Sn<sub>8</sub>S<sub>4</sub>SeTe<sub>3</sub> (C2/m, No. 12), uniaxial [001] strain of -2%
functional: GAM
calculated VBM–CBM gap: 0.17 eV

Zr<sub>2</sub>VS<sub>4</sub>Se<sub>2</sub> (P3m1, No. 156), external pressure of 2 GPa
functional: rev-vdW-DF2
net magnetization: 0.09 Bohr magnetons per atom

Hf<sub>3</sub>ZrRu<sub>4</sub> (C2/m, No. 12)
functional: BLYP
remark: doubtful: it includes the strain energy of another functional's geometry
E<sub>form</sub>: -0.78 eV atom⁻¹

Y6MoO12 (R-3)
functional: DFT-PBEsol
E<sub>form</sub>: -3.36 eV atom⁻¹

K<sub>2</sub>Cu<sub>2</sub>CrTe<sub>4</sub> (C2/m, No. 12)
functional: PET-OMat-S (machine-learned potential)
bulk modulus: 28 GPa

MnPb<sub>2</sub> (I4/mcm, No. 140), keeping the MnSn<sub>2</sub> lattice
functional: DFT-PBEsol
density of states N(E) averaged over approximately E<sub>F</sub> ± 0.4 eV: 0.641 states/eV per atom
spin polarisation of the electronic states near the Fermi level: -18.98 %
highest spin magnetic moment among all atomic sites: 2.357 μ_B
MCA energy (positive for easy-axis anisotropy): -0.043 meV per atom
volumetric magnetocrystalline anisotropy K<sub>mc</sub> (positive for easy axis, negative for easy plane): -0.368 MJ/m³
orbital contribution to the magnetic moment of the most magnetic element: 0.060 μ_B

TiNi<sub>4</sub>Al<sub>5</sub> (P4/mmm, No. 123), +1% equibiaxial strain in (001)
functional: DFT-PBEsol
density of states N(E) averaged over approximately E<sub>F</sub> ± 0.2 eV: 0.499 states/eV per atom
E(ε) − E(0): 1.527 meV per atom
average in-plane stress (tensile positive): 2.118 GPa

Sc2O3 (Pbca), +3.6% biaxial strain in the (100) plane
functional: evGW0@r²SCAN
calculated VBM–CBM gap: 6.36 eV
measured: unstrained Sc2O3 (cubic, Ia-3): band gap 6.0 eV

MgSc<sub>2</sub>Fe (P4/mmm, No. 123), -2% equibiaxial strain in (001)
functional: AM05
E(ε) − E(0): 5.916 meV per atom
average in-plane stress (tensile positive): -2.305 GPa

Mg3Co4Ga (P4/mmm), on the lattice of Mg3Rh4Ga
functional: optB88-vdW+SOC
density of states N(E) averaged over approximately E<sub>F</sub> ± 0.2 eV: 1.320 states/eV per atom
highest spin magnetic moment among all atomic sites: 0.782 μ_B
largest orbital moment magnitude on any atom: 0.091 μ_B

Fe<sub>2</sub>CoMn<sub>3</sub> (P2/m, No. 10), keeping the Fe<sub>2</sub>CoPt<sub>3</sub> lattice
functional: DFT-r2SCAN
net magnetization: 3.17 Bohr magnetons per atom

TiCuB (P-3m1, No. 164)
functional: MACE-MPA-0 (machine-learned potential)
E<sub>form</sub>: -0.46 eV atom⁻¹